DFT results

With r2SCAN+rVV10, we obtain for a short-circuited capacitor of tetragonal P4mm KNbO₃(001) with TiN(001) electrodes (16 cation planes thick, ending in NbO2 below and KO above, rock-salt TiN strained to fit the film, started as one domain, polarized away from the top interface, planes counted from the interface that the polarization points away from) (remark: not checked against measurements; the electrode is strained by up to 6.0%) a DOS(EF) of cation plane 1 of 0.028 per eV per cation, a DOS(EF) of cation plane 2 of 0.50 per eV per cation, a DOS(EF) of cation plane 3 of 0.0050 per eV per cation, a DOS(EF) of cation plane 4 of 0.33 per eV per cation, a DOS(EF) of cation plane 5 of 0.0038 per eV per cation and a DOS(EF) of cation plane 6 of 0.22 per eV per cation.
Calculations on a short-circuited metal-insulator-metal stack (metal: Mo(110), insulator: wurtzite Al₀.₆₇Sc₀.₃₃N(0001)) (8 cation planes thick, ordered alloy with zigzag chains of the rarer cation, bcc Mo strained to fit the film, abrupt single-domain model, with 1/3 H added for each outermost cation at its top interface, polarized away from the top interface, planes counted from the interface that the polarization points away from) with r2SCAN+rVV10 (remark: not checked against measurements) yield a DOS(EF) of cation plane 1 of 0.029 per eV per cation, a DOS(EF) of cation plane 2 of 0.0032 per eV per cation, a DOS(EF) of cation plane 3 of 0.00037 per eV per cation, a DOS(EF) of cation plane 4 of 8.1e-05 per eV per cation, a DOS(EF) of cation plane 5 of 0.00025 per eV per cation and a DOS(EF) of cation plane 6 of 0.0012 per eV per cation.
Calculations on the Mo/o-Hf₀.₅Zr₀.₅O₂/Mo stack in short circuit ((001)-oriented Pca2_1 film, (110)-oriented metal) (8 cation planes thick, ordered alloy, bcc Mo strained to fit the film, abrupt single-domain model, polarization counted from cubic fluorite, polarized from bottom to top, with one added H atom between cation planes 5 and 6 from the bottom, one per 79 Å², neutral cell, planes counted from the interface that the polarization points away from) with r2SCAN+rVV10 (remark: not checked against measurements) yield a DOS(EF) of cation plane 1 of 0.10 per eV per cation, a DOS(EF) of cation plane 2 of 0.0066 per eV per cation, a DOS(EF) of cation plane 3 of 0.00037 per eV per cation, a DOS(EF) of cation plane 4 of 3.5e-05 per eV per cation, a DOS(EF) of cation plane 5 of 5.9e-05 per eV per cation and a DOS(EF) of cation plane 6 of 0.00087 per eV per cation.
With r2SCAN+rVV10, we obtain for the short-circuited V/KNbO₃/V heterostructure (tetragonal P4mm film, all layers (001)-oriented) (17 cation planes thick, ending in KO, bcc V strained to fit the film, started as one domain, polarity named as it started, planes counted from the interface that the polarization points away from) (remark: not checked against measurements; the electrode is strained by up to 5.8%; the film split into two opposed domains, so its polarization and field are only means) a DOS(EF) of cation plane 1 of 0.029 per eV per cation, a DOS(EF) of cation plane 2 of 0.50 per eV per cation, a DOS(EF) of cation plane 3 of 0.0053 per eV per cation, a DOS(EF) of cation plane 4 of 0.32 per eV per cation, a DOS(EF) of cation plane 5 of 0.0047 per eV per cation and a DOS(EF) of cation plane 6 of 0.41 per eV per cation.
With r2SCAN+rVV10, we obtain for the Ru/o-Hf₀.₅Zr₀.₅O₂/Ru stack in short circuit ((111)-oriented Pca2_1 film, (0001)-oriented metal) (6 cation planes thick, ordered alloy, hcp Ru strained to fit the film, abrupt single-domain model, polarization counted from cubic fluorite, with Zn in place of all the outermost cations and 1 O removed for each outermost cation at its top interface, polarized away from the top interface, planes counted from the interface that the polarization points away from) (remark: not checked against measurements) a DOS(EF) of cation plane 1 of 0.096 per eV per cation, a DOS(EF) of cation plane 2 of 0.0091 per eV per cation, a DOS(EF) of cation plane 3 of 0.00045 per eV per cation, a DOS(EF) of cation plane 4 of 0.00031 per eV per cation, a DOS(EF) of cation plane 5 of 0.0056 per eV per cation and a DOS(EF) of cation plane 6 of 0.12 per eV per cation.
With r2SCAN+rVV10, we obtain for the Mo/o-ZrO₂/Mo stack in short circuit ((001)-oriented Pca2_1 film, (110)-oriented metal) (8 cation planes thick, bcc Mo strained to fit the film, abrupt single-domain model, polarization counted from cubic fluorite, with 1/2 N added for each outermost cation at its top interface, polarized away from the top interface, planes counted from the interface that the polarization points away from) (remark: not checked against measurements) a DOS(EF) of cation plane 1 of 0.061 per eV per cation, a DOS(EF) of cation plane 2 of 0.0040 per eV per cation, a DOS(EF) of cation plane 3 of 0.00023 per eV per cation, a DOS(EF) of cation plane 4 of 1.9e-05 per eV per cation, a DOS(EF) of cation plane 5 of 4.8e-05 per eV per cation and a DOS(EF) of cation plane 6 of 0.00068 per eV per cation.
Calculations on a shorted capacitor of polar (Pca21) ZrO2 (001) between Ti-ended TiN(111) electrodes (8 cation planes thick, rock-salt TiN strained to fit the film, abrupt single-domain model, polarization counted from cubic fluorite, with 1 O removed for each outermost cation at its top interface, polarized toward the top interface, planes counted from the interface that the polarization points away from) with r2SCAN+rVV10 (remark: not checked against measurements; the film became distorted at an interface) yield a DOS(EF) of cation plane 1 of 0.25 per eV per cation, a DOS(EF) of cation plane 2 of 0.021 per eV per cation, a DOS(EF) of cation plane 3 of 0.0034 per eV per cation, a DOS(EF) of cation plane 4 of 0.0038 per eV per cation, a DOS(EF) of cation plane 5 of 0.017 per eV per cation and a DOS(EF) of cation plane 6 of 0.17 per eV per cation.
With r2SCAN+rVV10, we obtain for a ferroelectric o-phase (Pca21) Hf₀.₅Zr₀.₅O₂ (001) layer between two grounded Ta-terminated TaC (111) contacts (8 cation planes thick, ordered alloy, rock-salt TaC strained to fit the film, abrupt single-domain model, polarization counted from cubic fluorite, polarized from bottom to top, with one O moved from the film's outermost layer into the electrode at the bottom interface, one per 79 Å², neutral cell, planes counted from the interface that the polarization points away from) (remark: not checked against measurements) a DOS(EF) of cation plane 1 of 0.24 per eV per cation, a DOS(EF) of cation plane 2 of 0.016 per eV per cation, a DOS(EF) of cation plane 3 of 0.00091 per eV per cation, a DOS(EF) of cation plane 4 of 7.7e-05 per eV per cation, a DOS(EF) of cation plane 5 of 6.2e-05 per eV per cation and a DOS(EF) of cation plane 6 of 0.00088 per eV per cation.
With r2SCAN+rVV10, we obtain for a ferroelectric o-phase (Pca21) Hf₀.₅Zr₀.₅O₂ (001) layer between two grounded Ti-terminated TiN (111) contacts (8 cation planes thick, ordered alloy, rock-salt TiN strained to fit the film, abrupt single-domain model, polarization counted from cubic fluorite, with Hf in place of all the outermost cations at its top interface, polarized toward the top interface, planes counted from the interface that the polarization points away from) (remark: not checked against measurements) a DOS(EF) of cation plane 1 of 0.21 per eV per cation, a DOS(EF) of cation plane 2 of 0.011 per eV per cation, a DOS(EF) of cation plane 3 of 0.0014 per eV per cation, a DOS(EF) of cation plane 4 of 0.00013 per eV per cation, a DOS(EF) of cation plane 5 of 0.00015 per eV per cation and a DOS(EF) of cation plane 6 of 0.0017 per eV per cation.